DFT results

- Al2BP3 in P3m1, -0.8% biaxial strain in the (0001) plane: PET-OMat-S (machine-learned potential) mean lattice thermal conductivity at 300 K 32.64 W/(m K), lattice thermal conductivity across the c axis at 300 K 32.10 W/(m K), lattice thermal conductivity along the c axis at 300 K 33.73 W/(m K), mean lattice thermal conductivity at 300 K with a single isotope of each element 32.77 W/(m K)
- ordered TiPtGe0.5Si0.5 in P-4m2, +2.25% shear strain between [001] and [110]: PET-OMAD-S (machine-learned potential) mean lattice thermal conductivity at 300 K 22.46 W/(m K), lattice thermal conductivity across the c axis at 300 K 22.74 W/(m K), lattice thermal conductivity along the c axis at 300 K 21.91 W/(m K), mean lattice thermal conductivity at 300 K with a single isotope of each element 23.09 W/(m K)
- Li2O in Fm-3m, -1.2% biaxial strain in the (111) plane: GGA-PBEsol (remark: doubtful) mean lattice thermal conductivity at 300 K 23.71 W/(m K), lattice thermal conductivity across the c axis at 300 K 24.47 W/(m K), lattice thermal conductivity along the c axis at 300 K 22.20 W/(m K), mean lattice thermal conductivity at 300 K with a single isotope of each element 24.59 W/(m K)
- hexagonal InGaO3 in P63/mmc, at 6 GPa: PET-MAD-S 1.6+D3(BJ) (machine-learned potential) mean lattice thermal conductivity at 300 K 26.50 W/(m K), lattice thermal conductivity across the c axis at 300 K 26.58 W/(m K), lattice thermal conductivity along the c axis at 300 K 26.33 W/(m K), mean lattice thermal conductivity at 300 K with a single isotope of each element 26.64 W/(m K)
- KLaTe2 in R-3m: PET-MAD-S 1.6 (machine-learned potential) mean lattice thermal conductivity at 300 K 2.396 W/(m K), lattice thermal conductivity across the c axis at 300 K 2.875 W/(m K), lattice thermal conductivity along the c axis at 300 K 1.436 W/(m K), mean lattice thermal conductivity at 300 K with a single isotope of each element 2.433 W/(m K)
- Cu3TaSe4 in P-43m: PET-OMAD-S (machine-learned potential) mean lattice thermal conductivity at 300 K 4.316 W/(m K), mean lattice thermal conductivity at 300 K with a single isotope of each element 4.351 W/(m K)
- FeSeS in P2/m, 1 + 1 superlattice: GGA-PBEsol mean lattice thermal conductivity at 300 K 26.86 W/(m K), mean lattice thermal conductivity at 300 K with a single isotope of each element 29.90 W/(m K)
- MgZn2O3 in I-4m2: PET-OMat-S (machine-learned potential) mean lattice thermal conductivity at 300 K 31.06 W/(m K), lattice thermal conductivity across the c axis at 300 K 34.14 W/(m K), mean lattice thermal conductivity at 300 K with a single isotope of each element 33.29 W/(m K)
- Li8SnO6 in R-3: PET-MAD-S 1.6 (machine-learned potential) mean lattice thermal conductivity at 300 K 4.859 W/(m K), lattice thermal conductivity across the c axis at 300 K 4.503 W/(m K), lattice thermal conductivity along the c axis at 300 K 5.573 W/(m K), mean lattice thermal conductivity at 300 K with a single isotope of each element 4.889 W/(m K)
- Hf2N2S in P-3m1, at 6 GPa: GGA-PBEsol (remark: doubtful) mean lattice thermal conductivity at 300 K 17.48 W/(m K), lattice thermal conductivity across the c axis at 300 K 20.14 W/(m K), mean lattice thermal conductivity at 300 K with a single isotope of each element 17.75 W/(m K)
- InAl2N3 in I-4m2: PET-OMAD-S (machine-learned potential) mean lattice thermal conductivity at 300 K 84.36 W/(m K), lattice thermal conductivity across the c axis at 300 K 102.8 W/(m K), mean lattice thermal conductivity at 300 K with a single isotope of each element 84.84 W/(m K)
- ordered Ga0.5Al0.5N in R3m, at 4.5 GPa: PET-MAD-S 1.6 (machine-learned potential) mean lattice thermal conductivity at 300 K 172.8 W/(m K), lattice thermal conductivity across the c axis at 300 K 191.4 W/(m K), lattice thermal conductivity along the c axis at 300 K 135.4 W/(m K), mean lattice thermal conductivity at 300 K with a single isotope of each element 189.8 W/(m K)